Computed values

Q: What does r2SCAN+rVV10 give for wurtzite AlN alloyed with Be and Ti at 4.17% and 4.17% of the cation sites, respectively (zero pressure, one Al44Be2Ti2N48 SQS)?
A: The mean Born effective charge of Al (perpendicular to c) is 2.56 e, the mean Born effective charge of Al (along c) is 2.72 e, the mean Born effective charge of Be (perpendicular to c) is 1.82 e, the mean Born effective charge of Be (along c) is 1.89 e, the mean Born effective charge of Ti (perpendicular to c) is 3.15 e and the mean Born effective charge of Ti (along c) is 3.71 e.